First-principles data

| Compound | Case | Functional | Remark | Initial-state O 1s binding-energy shift (relative to its element's mean in the defect-free film) [eV] | Initial-state O 1s binding-energy shift (relative to the same atom without the defect) [eV] |
|---|---|---|---|---|---|
| InGaZnO$_{4}$ in the amorphous state | O atom (bonded to 3 In; 2.87 Å from the defect) at interstitial H (charge -1; as H on metal; nearest metals Zn at 1.6 Å, In at 2.0 Å, Zn at 2.5 Å, Zn at 2.5 Å and Ga at 3.0 Å) | r2SCAN meta-GGA | not checked against measurements; a learned potential made the glass; usually not the lowest form at this charge; without the cell's charged background, about 0.2 eV higher per unit of positive charge; with the core hole its sign may differ | -0.31 | 0.00 |